Crystal & System & Functional & Remark & IAO partial charge on Al in the ground state [e] \\
\hline
a-Al$_2$O$_3$-coated a-InGaZnO$_4$ & Al atom (bonded to 3 O at 1.72 to 1.77 Å and 1 N at 1.87 Å; bonded to the added N; 0.5 Å into the amorphous Al2O3 from the interface) at an O vacancy with added NH (charge +2; 1.4 Å into the amorphous InGaZnO4 from the interface) in a stack & HSE & one small model of the interface; includes a wider rearrangement of the stack; the passivant doesn't stay bonded at the defect & 1.30 \\
Al$_2$O$_3$/GaN(0001) interface & Al atom (bonded to 4 O at 1.76 to 1.85 Å; 4.8 Å into the amorphous Al2O3 from the interface at the Ga face (0001) of GaN) in a stack & HSE & one small model of the interface; the glass has partly ordered & 1.37 \\